DFT results

Compound, Space group, Functional, Long-time d-shell moment in the paramagnet (maximum over sites) [μB], Maximum short-time (τ = 0) d-shell moment [μB], QP mass enhancement
orthorhombic Mo2Sn3Pb, Fmm2, PBEsol+DMFT, 0.155, 1.756, 1.128